formula, method, E_v(SrBi2Ta2O9) - E_v(Sb2S3) [eV], E_c(SrBi2Ta2O9) - E_c(Sb2S3) [eV]
orthorhombic SrBi2Ta2O9(100)/orthorhombic Sb2S3(100), r2SCAN+rVV10 with HSE06 band edges, -1.66, 0.29